Computed values

CoNi3Si8 (space group Pmmm), point defect Co_Ni^× (site 2 of 2), 24-atom supercell | DFT (LDA) | DOS within ~0.4 eV of E_F: 0.182 states/eV per atom
Hf5C2N3 (space group C2/m), S substituting for N (site 1 of 2), 1 in 9 | MACE-MPA-0 (machine-learned potential) | substitutional energy: 2.01 eV
corundum-type Lu2S3, (0001) slab, slab thickness = 12.0 Å | HSE06@PBE | VBM depth below vacuum: 7.87 eV
enargite-type Cu3PSe4, point defect V_P^×, pure-element reservoirs, 32-atom supercell | PET-OMAD-S+D3(BJ) (machine-learned potential) | E_f: 1.82 eV
Br4I2SnZn, two-dimensional crystal | DFT-PBEsol | avg. NN distance r_NN: 2.660 Å | thickness between the outermost atoms: 3.420 Å | lattice parameter a: 6.795 Å | length of lattice vector b: 11.59 Å | average nearest-neighbor distance around Br (CN = 2): 2.632 Å | average nearest-neighbor distance around I (CN = 2): 2.803 Å
LaO3Y (space group Cm), point defect V_O^× (site 1 of 3), +4.5% biaxial (10-10) strain, 30-atom supercell, elemental reference states | DFT-PBE | E_f: 6.34 eV
NbP (space group I41md) | PET-MAD-S 1.6 (machine-learned potential) | cell volume per atom: 16.0 Å³ per atom
Al5GaN6 (space group R3), point defect Ge_Ga, on 1 of 4 sublattice sites | DFT-PBEsol | total spin magnetic moment of the cell: 0.926 Bohr magnetons | maximum atom-resolved spin moment: 0.156 Bohr magnetons
HfN2Ta (space group P-6m2) | DFT-PBEsol | DOS within ~0.2 eV of E_F: 0.322 states/eV per atom | Fermi velocity averaged over the Fermi surface: 4.955 10⁵ m/s
ordered Ge1.5Si1.5N4 (space group Pm), point defect V_Ge^× (site 2 of 3), 28-atom supercell | DFT (LDA) (remark: doubtful: the moment doesn't fit the electron count, so bands are partly filled on this k-mesh) | total spin magnetic moment of the cell: 2.978 Bohr magnetons | maximum atom-resolved spin moment: 0.588 Bohr magnetons
MgCdSi2As4 (space group I-4) | PBE0 | calculated energy band gap: 2.55 eV
ordered W0.5Mo0.5O3 (space group Pm) | DFT-PBE (remark: doubtful: it includes the strain energy of another functional's geometry) | ΔE_f: -2.02 eV/atom
ordered In0.5Al0.5N (space group P3m1), point defect Hg_Al (site 1 of 3), on 1 of 9 sublattice sites | DFT-PBE | substitutional energy: 5.57 eV
GeHfO6Sr2 (space group Fm-3m) | DFT-PBEsol (remark: doubtful) | reciprocal of the direction-averaged inverse hole effective mass: 1.126 mₑ
AlCu2InO4 (space group R-3m), point defect V_Cu^×, pure-element reservoirs, 32-atom supercell | DFT-PBE | E_f: 1.02 eV
A15-type GeV3 | DFT-PBEsol | lattice parameter a: 4.703 Å; vs experiment: a = 4.759 Å (β-W type)
Mg2In (space group P-62m) | revPBE | DOS within ~0.4 eV of E_F: 0.382 states/eV per atom
zinc-blende CTa, (110) slab, slab thickness = 6.7 Å | DFT-PBEsol | electron affinity χ: 4.20 eV
Al4CdO8Zn (space group F-43m), point defect Cd_Al^×, pure-element reservoirs, 28-atom supercell | PBE+D3(BJ) (remark: doubtful: it includes the strain energy of another functional's geometry) | E_f: 7.45 eV
InS, two-dimensional crystal | DFT-HSE06 | VBM depth below vacuum: 6.87 eV
ordered Ta0.5Nb0.5N (space group P-6m2), (11-20) slab, slab thickness = 7.4 Å | DFT (LDA) (remark: doubtful: it includes the strain energy of another functional's geometry) | surface energy: 3.30 J/m^2
stishovite (SiO2) (space group P42/mnm), (001) surface, 6.7 Å film | DFT-PBE | electron affinity χ: 4.29 eV; vs experiment: SiO2 (amorphous): electron affinity = 0.9 eV (298 K)
M'-GdO4Ta, point defect Zr_Ta, on 1 of 4 sublattice sites | SevenNet-l3i5 (machine-learned potential) | substitutional energy: 1.11 eV
Ga2LaO6Y (space group R32) | DFT-PBE | ΔE_f: -2.65 eV/atom
D019 Co3Mo, (0001) slab, slab thickness = 8.2 Å | DFT-PBE | WF: 5.02 eV
α-Si3N4 (space group P31c), Al substituting for Si (site 1 of 2), 1 in 12 | PW91 (remark: doubtful) | total spin magnetic moment of the cell: 0.481 Bohr magnetons | maximum atom-resolved spin moment: 0.052 Bohr magnetons
CIn2Te (space group R3m), point defect Zn_In (3-fold site), 12.5% Zn doping | DFT-PBEsol | DOS within ~0.4 eV of E_F: 0.182 states/eV per atom
In, thin (111)-oriented layer, thickness ~10 Å, Sr replacing the outermost In atoms | DFT (LDA) (remark: doubtful) | DOS within ~0.2 eV of E_F: 0.810 states/eV per atom
alpha-Al2O3 (space group R-3c) | HSE06+D3(BJ) | calculated widest band gap in the vicinity of the Fermi level: 7.686 eV | calculated energy gap between occupied and unoccupied states: 7.686 eV; vs experiment: band gap = 8.8 eV (α, direct)
BiS2Sb3Te4, two-dimensional crystal | DFT (LDA) | electron affinity χ: 4.59 eV
CdMg5O6 (space group C2/m) | SevenNet-0+D3(BJ) (machine-learned potential) | cell volume per atom: 10.0 Å³ per atom
In4Ni (space group Ccce), (110) slab, slab thickness = 5.4 Å | DFT-PBE | WF: 3.88 eV